{"formula": "HfB2", "sg": "P6/mmm", "case": "Al migration by the interstitial mechanism", "xc": "r2SCAN", "remark": "not checked against measurements", "activation energy for migration in three dimensions [eV]": 4.33, "true interstitial energy above the ground-state configuration on a host lattice site [eV]": 4.01, "direct interstitial hopping barrier (no intermediate substitutional configuration) [eV]": 0.33}
{"formula": "zinc-blende SiGe", "sg": "F-43m", "case": "Pd substituting for Si, an ordered alloy, charge -1, spin 1/2, about C1 symmetry", "xc": "PBEsol on HSE06 geometries", "remark": "not the lowest state that a search found; the ground state is unsure; sensitive to the k-mesh", "net unpaired spin on all germanium atoms combined [electrons]": 0.41, "net unpaired spin on all palladium atoms combined [electrons]": 0.11, "net unpaired spin on all silicon atoms combined [electrons]": 0.48}
{"formula": "amorphous Ga-Zn oxide (Ga:Zn = 5:1)", "case": "O atom (bonded to 3 Ga; 3.63 Å from the defect) at an O vacancy (charge +2; the missing O was bonded to 4 Ga; nearest metals Ga at 2.0 Å, Ga at 2.1 Å, Ga at 2.3 Å, Ga at 2.4 Å and Ga at 3.6 Å)", "xc": "LAK on r2SCAN geometries", "remark": "such values missed their lab check; a learned potential made the glass", "NQCC C_Q for ¹⁷O [MHz]": 5.28}
{"formula": "amorphous oxide with a metal composition of In:Ga:Zn = 2:1:2", "case": "O atom (bonded to 1 In, 1 Ga and 1 Zn; to 2 In and 2 Zn without the defect; 2.87 Å from the defect) at interstitial H (charge -1; as a hydroxyl; nearest metals Zn at 2.6 Å, Zn at 2.7 Å, In at 2.7 Å, Ga at 3.0 Å and Zn at 3.2 Å)", "xc": "LAK on r2SCAN geometries", "remark": "such values missed their lab check; a learned potential made the glass; it may ionize in a larger cell; metals trap two of the electrons, and in HSE06 such forms are almost never as stable as charge +1; includes a lasting rearrangement of the glass", "NQCC C_Q for ¹⁷O [MHz]": 4.12}